Computed values

- SrCa₂F₆ (I4/mmm, tetragonal): r²SCAN mass-specific isochoric heat capacity at 298 K 0.705 J g⁻¹ K⁻¹
- Rb₂MoS₄ (Pnma, orthorhombic): r²SCAN+rVV10 mass-specific isochoric heat capacity at 298 K 0.402 J g⁻¹ K⁻¹
- RbMnP (P4/nmm, tetragonal): r²SCAN+rVV10 mass-specific isochoric heat capacity at 298 K 0.410 J g⁻¹ K⁻¹
- O′3-type Na₃Co₂SbO₆: r²SCAN+U mass-specific isochoric heat capacity at 298 K 0.595 J g⁻¹ K⁻¹